DFT results

Calculations on AcVO4 (I41/amd) with r2SCAN+rVV10 yield a density of 5.85 g/cm³, an energy above competing phases of -245 meV/atom and a cohesive energy of 6.68 eV/atom.
Calculations on Cs3OsO4 (Pnma) with DFT-r2SCAN yield a density of 5.79 g/cm³, an energy above competing phases of -8 meV/atom and a cohesive energy of 4.19 eV/atom.
Calculations on Ta3Mo5 (Immm) with DFT-r2SCAN yield a density of 12.95 g/cm³, an energy above competing phases of 4 meV/atom, a cohesive energy of 6.69 eV/atom and a states at Fermi level of 0.45 per eV per atom.
Calculations on Na3SbS3 (P213) with r2SCAN+rVV10 yield a density of 3.01 g/cm³, an energy above competing phases of -36 meV/atom and a cohesive energy of 3.25 eV/atom.
Calculations on Li2CoO2F (P-3m1) with r2SCAN+U yield a density of 4.31 g/cm³ and an energy above competing phases of 0 meV/atom.
With r2SCAN+U, we obtain for MnCr2O8 (P-1) a density of 3.19 g/cm³ and an energy above competing phases of 52 meV/atom.
Calculations on YTa3N6 (P21/m) with DFT-r2SCAN yield a density of 10.43 g/cm³, an energy above competing phases of 59 meV/atom and a cohesive energy of 7.02 eV/atom.
Calculations on Sr2ZnSbP (P-6m2) with r2SCAN+rVV10 yield a density of 4.64 g/cm³, an energy above competing phases of 237 meV/atom, a cohesive energy of 3.22 eV/atom and a states at Fermi level of 0.50 per eV per atom.
Calculations on Pb2Ti3O8 (C2/m) with r2SCAN+rVV10 yield a density of 6.43 g/cm³, an energy above competing phases of 39 meV/atom and a cohesive energy of 6.11 eV/atom.
Calculations on Ca2ZrO4 (Pbam) with r2SCAN+rVV10 yield a density of 4.26 g/cm³, an energy above competing phases of -6 meV/atom and a cohesive energy of 6.67 eV/atom.
With r2SCAN+U, we obtain for CaIrO3-type Fe2O3 a density of 5.55 g/cm³ and an energy above competing phases of 176 meV/atom. Measurements on Fe2O3 (α, R-3c) find a density of 5.24 g/cm³ (mineral).
With DFT-r2SCAN, we obtain for Ca2GeO4 (P21/c) a density of 3.94 g/cm³, an energy above competing phases of 42 meV/atom and a cohesive energy of 5.53 eV/atom. Experimentally, Ca2GeO4 (γ, olivine type, Pnma) has a density of 3.53 g/cm³.
With DFT-r2SCAN, we obtain for Fe2BiO (I41/amd) a density of 7.88 g/cm³, an energy above competing phases of 403 meV/atom, a cohesive energy of 3.93 eV/atom and a states at Fermi level of 0.45 per eV per atom.
With DFT-r2SCAN, we obtain for Ag2HgSI2 (Cmc21) a density of 6.12 g/cm³, an energy above competing phases of -1 meV/atom and a cohesive energy of 2.24 eV/atom. Measurements on Ag2HgSI2 (orthorhombic) find a density of 6.35 g/cm³ (X-ray density).
With DFT-r2SCAN, we obtain for MnPtSb6 (C2/m) a density of 7.64 g/cm³, an energy above competing phases of 47 meV/atom, a cohesive energy of 3.23 eV/atom and a states at Fermi level of 0.40 per eV per atom.
Calculations on Ag2Au8In (C2/m) with DFT-r2SCAN yield a density of 15.38 g/cm³, an energy above competing phases of 32 meV/atom, a cohesive energy of 3.29 eV/atom and a states at Fermi level of 0.27 per eV per atom.
With DFT-r2SCAN, we obtain for Zn2Sn2AsP3 (C2) a density of 4.79 g/cm³, an energy above competing phases of 3 meV/atom and a cohesive energy of 3.08 eV/atom.
With DFT-r2SCAN, we obtain for Tl5As (C2/m) a density of 10.39 g/cm³, an energy above competing phases of 33 meV/atom and a states at Fermi level of 0.34 per eV per atom.
Calculations on ScTe5 (P21/c) with DFT-r2SCAN yield a density of 4.90 g/cm³, an energy above competing phases of 132 meV/atom and a cohesive energy of 3.03 eV/atom.
With DFT-r2SCAN, we obtain for ScHf2Sn (Cmcm) a density of 9.28 g/cm³, an energy above competing phases of -22 meV/atom, a cohesive energy of 5.46 eV/atom and a states at Fermi level of 0.54 per eV per atom.
With DFT-r2SCAN, we obtain for CaAg10Al2 (Immm) a density of 8.13 g/cm³, an energy above competing phases of 28 meV/atom, a cohesive energy of 3.02 eV/atom and a states at Fermi level of 0.33 per eV per atom.
With r2SCAN+rVV10, we obtain for Hg2CdTe2S (I-4m2) a density of 7.05 g/cm³, an energy above competing phases of 105 meV/atom and a cohesive energy of 2.08 eV/atom.
With vdW-DF-cx, we obtain for Pt4Au5 (I4/mmm) a density of 20.07 g/cm³, an energy above competing phases of 17 meV/atom and a states at Fermi level of 0.97 per eV per atom.
Calculations on Ba3Au4Ge4 (Immm) with DFT-r2SCAN yield a density of 8.78 g/cm³, an energy above competing phases of 21 meV/atom, a cohesive energy of 3.85 eV/atom and a states at Fermi level of 0.50 per eV per atom.
With r2SCAN+U, we obtain for Zn2Ti3O8 (P4332) a density of 4.54 g/cm³ and an energy above competing phases of -13 meV/atom. In experiments on Zn2Ti3O8 (P4332), the density is 4.52 g/cm³ (ordered spinel, X-ray density).
Calculations on Y4RuIn3 (P4/mmm) with DFT-r2SCAN yield a density of 6.73 g/cm³, an energy above competing phases of 16 meV/atom and a states at Fermi level of 0.42 per eV per atom.
With DFT-r2SCAN, we obtain for Heusler YMgZn2 a density of 5.19 g/cm³, an energy above competing phases of -23 meV/atom, a cohesive energy of 2.56 eV/atom and a states at Fermi level of 0.31 per eV per atom.
With DFT-r2SCAN, we obtain for ZnHfN2 (Pna21) a density of 8.44 g/cm³, an energy above competing phases of 56 meV/atom and a cohesive energy of 5.47 eV/atom.
With DFT-r2SCAN, we obtain for zircon-type YAsO4 (I41/amd) a density of 4.81 g/cm³, an energy above competing phases of -188 meV/atom and a cohesive energy of 5.65 eV/atom. In experiments on it, the density is 4.866 g/cm³ (chernovite, single crystal, calculated from X-ray cell).
With r2SCAN+U, we obtain for SrSCl (C2/m) a density of 2.72 g/cm³ and an energy above competing phases of 107 meV/atom.
With DFT-r2SCAN, we obtain for Zr3AlO (Pm-3m) a density of 6.02 g/cm³, an energy above competing phases of 156 meV/atom, a cohesive energy of 5.97 eV/atom and a states at Fermi level of 1.00 per eV per atom.
With r2SCAN+rVV10, we obtain for Y6Se2S3 (R-3m) a density of 5.10 g/cm³, an energy above competing phases of 11 meV/atom, a cohesive energy of 5.70 eV/atom and a states at Fermi level of 0.50 per eV per atom.